Calculated properties

crystal & symmetry & functional & result \\
\hline
intermetallic Sc$_2$Mg$_3$AgAu$_2$ & P-4m2, tetragonal & DFT-r2SCAN & shear modulus 37.2 GPa; Young's modulus 97.0 GPa; Poisson ratio 0.30; density 7.31 g/cm³; hydrostatic bulk modulus 82.3 GPa; universal anisotropy index 1.7 \\
TmIrSn & P-62m & DFT-r2SCAN & field gradient Vzz (Sn) 5.31 ×10²¹ V/m²; field gradient's asymmetry (Sn) 0.83 \\